freestanding 2H-MoS₂ (monolayer, 2% biaxial tensile strain) with one adsorbed Ti atom by r2SCAN+rVV10 (remark: not checked against measurements) => formation energy when neutral (from hcp Ti) 1.66 eV